First-principles data

amorphous SiO2 with an OH coverage of 4.1 nm⁻², etch step (*O)3Si(OH) + HF(g) + HF(g) → (*O)3SiF + HF(g) + H2O(g) (HF replacing OH, with a second HF as the proton's relay), 1.45 nm² cell, Si site starting with 1.59, 1.61, 1.64 and 1.65 Å bonds to O
functional: rev-vdW-DF2//r2SCAN+rVV10
remark: r2SCAN+rVV10 missed its lab check on barriers; one patch of a glass that a learned potential made; one site of one small amorphous model; the surface is metastable, as it has a lower form
forward activation barrier starting from the adsorbed reactant: 1.23 eV
transition state energy with respect to the separated reactants: -0.14 eV
reverse barrier height referenced to the adsorbed products: 0.66 eV
overall barrier including desorption (largest rise from any state to a later one): 1.28 eV

OH/H-terminated AlN(10-10) (one OH on each surface Al, one H on each surface N), band of the O-H stretch of weakly hydrogen-bonded OH bonded to Al (3 modes per cell) at the reacting site before the step O-H* + SiMe3(NMe2) → O-SiMe3* + HNMe2, in-plane cell area of 0.9 nm²
functional: rev-vdW-DF2
intensity-weighted band centre (harmonic): 3617 cm⁻¹

La-doped orthorhombic Pbcn Hf0.75Zr0.25O2 with 6.25% of cation sites doped and charge-compensating O vacancies on 1.56% of O sites, stress-free, Hf23Zr7La2O63 SQS supercell, one configuration
functional: r2SCAN+rVV10
remark: not checked against measurements
shortest pseudocubic lattice parameter: 4.999 Å
length of the middle pseudocubic axis: 5.210 Å
largest pseudocubic lattice parameter: 5.627 Å

the aqueous half-reaction [TiOCl(H2O)4]⁺ + e⁻ ⇌ [TiCl(OH)2(H2O)3]
functional: ωB97M-V/C-PCM//B3LYP-D4 with no outer waters and a literature proton hydration energy
remark: the same calculation in ωB97M-V/SMD missed its lab check
standard electrode potential relative to the standard hydrogen electrode (SHE): 0.23 V

additional O atom in a-Ta39Al14N47, mean of the supercells, without zero-point correction
functional: RPBE on rescaled r2SCAN geometries
remark: not checked against measurements; a most stable site has a host atom moved to another place, and a lower one may have been missed; the glass itself settled at a site, which makes this unsure; a learned potential made the glass
lowest site solution energy per atom referenced to gaseous O2 in its triplet state: -3.98 eV

reaction Al(CH3CH(CH2)CH3)(dmap)* → Al(CH3CH(CH2)CH3)* + dmap* on Al/Cu-terminated θ-CuAl2(101), dmap: 1-dimethylamino-2-propoxide
functional: optB88-vdW//rev-vdW-DF2
remark: this method puts whole depositions too far uphill
reaction energy relative to isolated adsorbed species, without coadsorbate interactions: 0.52 eV

[VOF(OH)2(H2O)]⁻(aq), TBP, 2S+1 = 2
functional: B3LYP-D4/C-PCM with 12 explicit outer waters
mean V–F bond distance: 1.912 Å
d_avg(V=O): 1.609 Å
⟨r(V–OOH)⟩: 1.932 Å
mean bond length ⟨V–Ow⟩: 2.071 Å
total number of HBs donated to the outer solvating waters: 3
number of solute–outer water hydrogen bonds with the solute as acceptor: 5

bilayer of GaSe-type Ga2SSe (Se-Ga-Ga-S from the bottom) on SnS2 in AbC AccA stacking, stacking sequence read from the bottom up, capital letters denote anions, lattice-matched by strain
functional: LDA
remark: not checked against measurements
energy of the valence band top measured from the vacuum level above: -6.169 eV
CBM energy referenced to the top-surface vacuum level: -5.478 eV

reaction Ti(NH3)CpCl* → Ti(HCl)(NH2)(Cp)* on N/Ti-terminated TiN(100)
functional: harmonic transition-state theory on r2SCAN+rVV10//rev-vdW-DF2
remark: the same calculation in rev-vdW-DF2 missed its lab check on barriers; the path's real top is probably higher; probably too high; only an estimate, as no saddle converged
log10 k_fwd (s⁻¹) at 200 °C: -19.9
log10 k_fwd (s⁻¹) at 300 °C: -14.2
log10 k_fwd (s⁻¹) at 400 °C: -10.2

hydroxylated m-HfO2(-111) termination (per nm²: 2.3 terminal OH, 2.3 μ-OH, 2.3 H2O), surface Hf atom (bonded to 6 O, and to C of the adsorbate; 2.0 Å below the adsorbate-free surface's top heavy atom) beside intact adsorbed hexafluoroacetylacetone (enol), coverage 0.76 × 10¹⁴ cm⁻²
functional: r2SCAN ΔSCF on r2SCAN+rVV10 geometries
remark: its lab check passed, but had no case like this; at best metastable, as a reacted form is lower; a bond of the surface opens; less sure for a transition metal in a compound
Hf 4f7/2 chemical shift referenced to the substrate's own Hf 4f7/2 line: 0.09 eV
Hf 4f7/2 XPS shift due to initial-state effects, measured from the substrate's own peak: 0.13 eV
Hf 4f7/2 final-state shift vs. the substrate line: -0.04 eV

cubic Y2O3 (space group Ia-3), N on O's site next to N on O's site, charge +3, spin 1/2, about C1 symmetry, nucleus: Y with 4 O at 2.15 to 2.19 Å and 2 N at 2.42 Å, 2.42 Å from the atom with the most spin
functional: HSE06
local spin population from Voronoi analysis: 0.044 electrons
s contribution to the site's PAW-sphere spin magnetisation: -0.001 electrons
p contribution to the site's PAW-sphere spin magnetisation: 0.020 electrons
d-projected spin magnetization within the atom's PAW sphere: 0.036 electrons
f-orbital spin population in the atom's PAW sphere: 0.008 electrons

gaseous Ir(Me-amd)(SiH2Cl)Cl(CO)2, Me-amd: N,N'-dimethylacetamidinate
functional: ωB97X-D3(BJ)
dipole moment μ: 3.81 D